Computed values

binary-encounter-Bethe (BEB) theory on G0W0 levels//ωB97X-D3(BJ) predicts that gaseous RuF4 (name: ruthenium tetrafluoride) (remark: not checked against measurements) has a peak value of the total electron ionisation cross-section Q_ion of 9.33 Å² and an electron energy at the ionization cross section maximum of 113 eV.
binary-encounter-Bethe (BEB) theory on G0W0 levels//ωB97X-D3(BJ) gives gaseous CoCl2(PMe3) (name: dichloro(trimethylphosphine)cobalt) (remark: not checked against measurements) a peak value of the total electron ionisation cross-section Q_ion of 22.6 Å² and an electron energy at the ionization cross section maximum of 76 eV.
binary-encounter-Bethe (BEB) theory on G0W0 levels//ωB97X-D3(BJ) gives gaseous CuF(NH2) (name: amidofluorocopper) (remark: not checked against measurements) a peak value of the total electron ionisation cross-section Q_ion of 7.34 Å² and an electron energy at the ionization cross section maximum of 116 eV.
binary-encounter-Bethe (BEB) theory on G0W0 levels//ωB97X-D3(BJ) predicts that gaseous SiF (name: fluorosilylidyne radical) (remark: this method missed its lab check) has a peak value of the total electron ionisation cross-section Q_ion of 4.66 Å².